Computed values

Calculations on a neutral hydrogen monovacancy in strontium hydride in Fm3̄m, #225 (24-atom cell) with TPSS (remark: doubtful: the moment doesn't fit the electron count, so bands are partly filled on this k-mesh) yield a total magnetization of the cell of 0.778 Bohr magnetons and a largest atomic spin magnetic moment of 0.011 Bohr magnetons. Calculations on Te substituting for I (4-fold site) in Na4BaS2I2 in P4/mmm (12.5% Te) with PBEsol yield a total magnetization of the cell of 0.986 Bohr magnetons and a largest atomic spin magnetic moment of 0.163 Bohr magnetons. With mBJ, we obtain for a neutral vanadium-on-hafnium antisite defect in HfVO₄ in Pmn2₁, #31 (24-atom cell) a total magnetization of the cell of 5 Bohr magnetons and a largest atomic spin magnetic moment of 1.633 Bohr magnetons. With PBEsol+U+D3, we obtain for Cu substituting for Zn in spinel ZnGa2O4 in Fd-3m (1 in 4) a total magnetization of the cell of 1 Bohr magnetons and a largest atomic spin magnetic moment of 0.746 Bohr magnetons. Calculations on a neutral hafnium-on-titanium antisite defect (site 2 of 2) in HfTi₂VO₈ in Pm, #6 (24-atom cell) with PBEsol yield a total magnetization of the cell of 2 Bohr magnetons and a largest atomic spin magnetic moment of 0.766 Bohr magnetons. With PBE, we obtain for sulfur at the nitrogen position in zinc blende scandium nitride (1 in 16) a total magnetization of the cell of 0.995 Bohr magnetons and a largest atomic spin magnetic moment of 0.057 Bohr magnetons. Calculations on a neutral osmium-on-phosphorus antisite defect in marcasite-type osmium diphosphide (24-atom cell) with r²SCAN (remark: doubtful: the moment doesn't fit the electron count, so bands are partly filled on this k-mesh) yield a total magnetization of the cell of 1.259 Bohr magnetons and a largest atomic spin magnetic moment of 0.907 Bohr magnetons. Calculations on a neutral hydrogen monovacancy in Mg₃NH₃ in Pm3̄m, #221 (56-atom cell) with PBEsol (remark: doubtful) yield a total magnetization of the cell of 0.999 Bohr magnetons. With r²SCAN, we obtain for a neutral calcium monovacancy (6-fold site) in Ca₃BN₃ in P4/mmm, #123 (28-atom cell) (remark: doubtful) a total magnetization of the cell of 2 Bohr magnetons. With HSE06+D3(BJ), we obtain for gallium at the tin position in ordered Sn₀.₂₅Si₀.₇₅C in P4̄3m, #215 (1 in 8) (remark: doubtful) a total magnetization of the cell of 1 Bohr magnetons. With PBE, we obtain for a neutral N vacancy (next to 3 Sc and 3 Y) in YScAlN3 in P3m1 (24-atom cell) (remark: doubtful) a total magnetization of the cell of 0.120 Bohr magnetons and a largest atomic spin magnetic moment of 0.007 Bohr magnetons. With r²SCAN, we obtain for nitrogen at the oxygen position in titanium dioxide-II (1 in 16) a total magnetization of the cell of 1 Bohr magnetons and a largest atomic spin magnetic moment of 0.612 Bohr magnetons. Calculations on a neutral copper interstitial defect in silicon (32-atom cell) with PW91 (remark: doubtful) yield a total magnetization of the cell of 0.225 Bohr magnetons and a largest atomic spin magnetic moment of 0.016 Bohr magnetons. Calculations on N substituting for O (site 2 of 3) in MoO3-II in P21/m (1 in 24) with LDA yield a total magnetization of the cell of 1 Bohr magnetons and a largest atomic spin magnetic moment of 0.606 Bohr magnetons. With PBE+D3(BJ), we obtain for mercury at the indium position in corundum-type indium oxide (1 in 12) a total magnetization of the cell of 1 Bohr magnetons and a largest atomic spin magnetic moment of 0.138 Bohr magnetons. With PBE+D3, we obtain for a neutral C vacancy (site 4 of 5) in SnSi4C5 in R3m (40-atom cell) (remark: doubtful: the moment doesn't fit the electron count, so bands are partly filled on this k-mesh) a total magnetization of the cell of 1.124 Bohr magnetons and a largest atomic spin magnetic moment of 0.368 Bohr magnetons. With RPBE+D3(BJ), we obtain for a neutral sulfur-on-bromine antisite defect in demicheleite-(Br) (bismuth sulfobromide) (24-atom cell) a total magnetization of the cell of 1 Bohr magnetons and a largest atomic spin magnetic moment of 0.786 Bohr magnetons. With r²SCAN, we obtain for fluorine at the oxygen position in ilmenite-type lithium metaarsenate (1 in 24) a total magnetization of the cell of 1 Bohr magnetons and a largest atomic spin magnetic moment of 0.279 Bohr magnetons. Calculations on a neutral indium monovacancy (site 1 of 2) in ScIn₂AlO₆ in R3, #146 (40-atom cell) with r²SCAN yield a total magnetization of the cell of 3 Bohr magnetons and a largest atomic spin magnetic moment of 0.507 Bohr magnetons. With r²SCAN+D3(BJ), we obtain for a neutral germanium monovacancy in GeSi₂O₆ in C2, #5 (36-atom cell) a total magnetization of the cell of 4 Bohr magnetons and a largest atomic spin magnetic moment of 0.691 Bohr magnetons. With LDA, we obtain for a neutral native phosphorus interstitial in In₄N₃P in P4̄3m, #215 (32-atom cell) (remark: doubtful) a total magnetization of the cell of 0.000 Bohr magnetons and a largest atomic spin magnetic moment of 0.000 Bohr magnetons. With PBEsol, we obtain for a neutral vanadium monovacancy in NbVO₅ in Cc, #9 (28-atom cell) a total magnetization of the cell of 5 Bohr magnetons and a largest atomic spin magnetic moment of 1.224 Bohr magnetons. Calculations on a neutral nitrogen monovacancy (next to 3 Ge) in ordered Ge₁.₅Si₁.₅N₄ in P6̄, #174 (28-atom cell) with PW91 yield a total magnetization of the cell of 0.999 Bohr magnetons and a largest atomic spin magnetic moment of 0.123 Bohr magnetons. Calculations on a neutral molybdenum monovacancy (next to 3 S and 3 Te) in WMoS₂Te₂ in P3m1, #156 (36-atom cell) with PBE+D3(BJ) (remark: doubtful) yield a total magnetization of the cell of 0.228 Bohr magnetons and a largest atomic spin magnetic moment of 0.054 Bohr magnetons.